First-principles data

At the r2SCAN meta-GGA level, an ordered alloy with zirconium at a site fraction x = 1/16 on the ruthenium sublattice of Ru [P6₃/mmc] (P6̄m2 Ru₁₅Zr cell, zero net charge, [0001] tensile loading, transverse and shear stresses relaxed) (remark: run without spin, though a magnetic state lies lower at the highest stress) shows a spacing of the Ru-Ru neighbours stretched most by the load at 10% strain in tension of 2.919 Å, a spacing of the Ru-Ru neighbours stretched most by the load at 11.2% strain in tension of 2.992 Å, a spacing of the Ru-Ru neighbours stretched most by the load at 12.5% strain in tension of 3.053 Å and a spacing of the Ru-Ru neighbours stretched most by the load at 15% strain in tension of 3.153 Å.